| Formula | Symmetry | System | Functional | Result |
|---|---|---|---|---|
| SrZn2WN4 | I-42m | at 600 K | DFT-r2SCAN | lattice thermal conductivity within one 100 nm grain (a) 3.1 W/(m K); lattice thermal conductivity within one 100 nm grain (b) 3.1 W/(m K); lattice thermal conductivity within one 100 nm grain (c) 2.1 W/(m K) |
| SrCuScSe<sub>2</sub>S | Cmcm | - | DFT-r2SCAN | highest phonon frequency 309 cm-1; highest longitudinal phonon frequency at gamma 309 cm-1; mean phonon frequency 157 cm-1; Debye temperature of the mean phonon frequency 302 K; widest phonon gap 0 cm-1; zero point energy 29.3 meV/atom |
| YAg<sub>3</sub>Ti<sub>4</sub>O<sub>12</sub> | Im-3 | - | DFT-r2SCAN | mean phonon frequency 305 cm-1; Debye temperature of the mean phonon frequency 584 K; widest phonon gap 0 cm-1; zero point energy 56.6 meV/atom; isochoric specific heat at 298 K 0.511 J/(g K) |
| Pt2AlCrO8 | Immm | at 300 K | DFT-r2SCAN | median speed (heat carriers along the worst direction) 2.5 km/s; median lifetime (heat carriers along the worst direction) 25 ps |